Calculations on HfSe2I2 in P-1 with HSE06+D3 yield a lattice constant a of 7.259 Å, a lattice constant b of 7.289 Å, a lattice constant c of 7.956 Å, a density of 5.997 g/cm³ and a mean distance to the nearest neighbour of 2.637 Å.